Simulation summary

Within rev-vdW-DF2, an antiparallel bilayer of ZrSe2 in AbC AcB stacking (at +4% biaxial strain, sites lettered from the bottom, anions in capitals) (remark: not checked against measurements) is found to have a calculated band-gap energy of 0.77 eV.
Within r²SCAN, P42/nmc tetragonal ZrO2 containing 6.25% silicon on the metal sites (zero stress, one Zr30Si2O64 special quasirandom structure (SQS)) (remark: not checked against measurements) is found to have a calculated band-gap energy (counting any defect levels) of 4.57 eV.